compound  symmetry  case  functional  incompressibility [GPa]
Ta3Al  P4/mmm  on the lattice of V3Al  r²SCAN  411
Al6Cu6Ti  Immm, No. 71  -  EAM (force field)  86
Co6Hf4InMg3  Pm, No. 6  -  PET-OMat-S (machine-learned potential)  111
Sc3Sb2Se  Immm, No. 71  -  GGA-PBEsol  77
AlHf2O  P63/mmc, No. 194  -  MACE-MPA-0 (machine-learned potential)  148
AlGaB4  Immm  -  MACE-MPA-0 (machine-learned potential)  242
LuOH  R-3m, No. 166  -  MACE-MPA-0 (machine-learned potential)  113
CuCaP  Amm2, No. 38  -  PET-OMat-S (machine-learned potential)  73
Ca2Co3Au  R-3m  -  MACE-MPA-0 (machine-learned potential)  80
Ca6STeSe4  C2/m, No. 12  -  PET-MAD-S 1.6 (machine-learned potential)  50
SrAg4Ge3  P4/mmm  -  r²SCAN  73
Ag3Pt  Pm-3m, No. 221  -  vdW-DF-cx  143